Simulation summary

crystal  symmetry  method  volume [Å³ per atom]
CdMg5O6  #187  SevenNet-0 (machine-learned potential)  12.4
Cs3KRb2Au3I3  Cm  DFT-r2SCAN  48.9
ordered TlAuSe1.5S0.5  #38  HISS  27.3
AlGa2AgLa  #44  SevenNet-l3i5 (machine-learned potential)  21.3